Simulation summary

CaGe2As2 (R-3m), sheet, 3 layers by hybrid DFT (HSE06) => electron affinity χ 3.65 eV
black orthorhombic caesium lead triiodide(001) surface, 8.8 Å film by hybrid DFT (HSE06) => electron affinity χ 2.83 eV
UNa4O5(001) surface (I4/m, No. 87), 9.2 Å film by r²SCAN+D3(BJ) => electron affinity χ 1.90 eV
GaInN2, slab model of the (100) surface, about 8 Å thick ({11-20} on the underlying hexagonal axes) by hybrid DFT (HSE06) => electron affinity χ 4.26 eV